Calculated properties

Calculations on the gas-phase dissociative electron attachment e⁻ + BMeF → BF + CH3⁻ with B2GP-PLYP-D3(BJ)//ωB97X-D3(BJ) (remark: not checked against measurements) yield a thermochemical threshold energy at 0 K of 2.21 eV.
With B2GP-PLYP-D3(BJ)//ωB97X-D3(BJ), we obtain for the gas-phase dissociative ionization e⁻ + MeNH2 → NHMe⁺ (rearranged) + H + 2 e⁻ (parent molecule: methylamine) (remark: this method's mean absolute error is over its lab check's limit) a thermochemical threshold energy at 0 K of 10.08 eV.
With r²SCAN-D4/SMD//B3LYP-D4 with 12 explicit outer waters, we obtain for the aqueous complexation reaction [Ru(H2O)6]³⁺ + C4H4O4²⁻ = [Ru(C4H5O4)(OH)(H2O)4]⁺ + H2O (ligand, in any protonation state: succinate) (remark: the same calculation in ωB97M-V/SMD missed its lab check; the method's mean absolute error on like measurements is 1.9 log units) a log10 of the binding constant at 25 °C of 8.1.
With RPBE//rev-vdW-DF2, we obtain for cyclo[CH(SiH2)CHCHCHCH](ads) → Cp(ads) + SiH2(ads) on the Si-terminated (111) surface of C54-TiSi2 an activation barrier from the adsorbed reactant of 0.56 eV.
With DFT-r2SCAN, we obtain for an O atom (bonded to 3 In and 1 Ga; 2.87 Å from the defect) at interstitial H (charge -1; as a hydroxyl; nearest metals In at 2.7 Å, In at 2.7 Å, In at 2.7 Å, Ga at 2.8 Å and In at 3.2 Å) in amorphous indium gallium oxide with an atomic In:Ga ratio of 3:1 (remark: not checked against measurements; a learned potential made the glass; metals trap two of the electrons, and in HSE06 such forms are almost never as stable as charge +1; includes a lasting rearrangement of the glass; without the cell's charged background, about 0.2 eV higher per unit of positive charge; with the core hole its sign may differ) an initial-state O 1s binding-energy shift (relative to its element's mean in the defect-free film) of 0.34 eV and an initial-state O 1s binding-energy shift (relative to the same atom without the defect) of 0.11 eV.
With transition-state theory on HSE06-D3(BJ) on r²SCAN+rVV10 geometries, we obtain for one He atom on free-standing pristine monolayer InSe (remark: not checked against measurements; rough, by a factor of ten or more; no tunnelling) a log10 of the rate of crossing the barrier through the sheet in s⁻¹ (per opening, from the gas at 1 bar, 25 °C) of -16.1 and a log10 of the rate of crossing the barrier through the sheet in s⁻¹ (per opening, from the gas at 1 bar, 400 °C) of -3.3.
Calculations on the H–P complex (H_i–P_Si) in β-trisilicon tetranitride (space group #176) (charge +1, spin 1/2, about C1 symmetry, nucleus: N with 3 Si at 1.73 to 1.74 Å, 2.41 Å from the atom with the most spin) with r²SCAN on HSE06 geometries (remark: this charge is never the stable one) yield a quadrupole coupling eQVzz/h of ¹⁴N of -2.21 MHz and a net spin on the atom (in its Voronoi cell) of 0.050 electrons.
Calculations on an O atom (bonded to 2 Ga; to 3 Ga without the defect; 2.82 Å from the defect) at interstitial H (charge -1; as a hydroxyl; nearest metals Ga at 2.5 Å, In at 2.6 Å, Ga at 2.7 Å, Ga at 3.0 Å and Ga at 3.1 Å) in amorphous In-Ga oxide (In:Ga = 1:5) with DFT-r2SCAN (remark: not checked against measurements; a learned potential made the glass; metals trap two of the electrons, and in HSE06 such forms are almost never as stable as charge +1; without the cell's charged background, about 0.2 eV higher per unit of positive charge; with the core hole its sign may differ) yield an initial-state O 1s binding-energy shift (relative to its element's mean in the defect-free film) of -0.59 eV and an initial-state O 1s binding-energy shift (relative to the same atom without the defect) of -0.37 eV.